DFT results

Within HSE06 with spin-orbit coupling, CsCaBi in P4/nmm is found to have a HSE06 band gap including spin–orbit coupling of 1.23 eV and an E_inv (HSE06, negative for inverted bands) of 1.35 eV.